Calculated properties

| Crystal | System | Theory | Wiberg bond order (WBO) of the silicon–hydrogen bond to the leaving group | IAO charge on the central Si atom [e] | Leaving H atom charge (IAO) [e] | Wiberg bond index of the newly formed Si–O bond |
|---|---|---|---|---|---|---|
| intermediate in the aqueous cleavage of the Si-H bond of Si-H at a corner of a ten-atom cage cut from silicon and capped with H, as on a (111) face (a cluster model of silicon) by water (helped by H3PO4) | 3 further explicit waters, etchant at 1 mol/L, associative path; at this point: adduct | ωB97M-V/SMD//B3LYP-D4 | 0.60 | 0.48 | -0.29 | 0.54 |